First-principles data

We ran HSE06@PBE on the (001) facet of Ge2Si3 (#12) (5.4 Å film, hydrogen-capped) and found that its ionization potential (IP) is 5.71 eV.
When the point defect V_Rb^× in cubic MgRbF3 (35-atom cell) is calculated with SCAN, the net spin magnetization integrated over the cell is 1 μ_B and the largest atomic spin magnetic moment is 0.048 μ_B.
When a slab cut parallel to the (111) plane of Ir3Hf (about 9 Å thick, with Ta for the outermost Hf) is calculated with r2SCAN, the electronic density of states near the Fermi level (within about 0.2 eV) is 0.964 states/eV per atom.
We ran PBE on As substituting for O in LaOH (P4/nmm) (1 in 8) (remark: doubtful) and found that its net spin magnetization integrated over the cell is 0.500 μ_B and its largest atomic spin magnetic moment is 0.139 μ_B.
We ran r2SCAN on In2AlSc3N6 (#25) and found that its enthalpy of formation is -1.23 eV/atom.
We ran PBEsol on the (100) surface of Ga2Al3Sb5 (Imm2) (8.7 Å film) and found that its ionization potential (IP) is 4.74 eV.
When In2SeS (#164) is calculated with PBE0, the theoretical maximum bandgap in the neighbourhood of the Fermi energy is 2.084 eV and the theoretical E_gap (HOMO-LUMO) is 2.084 eV.
We ran SevenNet-l3i5 (machine-learned potential) on GaYO3 (#161) and found that its modulus of rigidity (Hill average) is 61.47 GPa, its isotropic Young's modulus in the Voigt–Reuss–Hill (VRH) scheme is 159.3 GPa, its highest Γ-point phonon frequency of the simulation cell is 630.7 cm^-1, its ΔE_mix vs. R-3c Y2O3 and R-3c Ga2O3 is 11.06 meV atom⁻¹, its Hill-averaged Poisson ratio is 0.296 and its aggregate compressional wave velocity V_P is 6.034 km s⁻¹.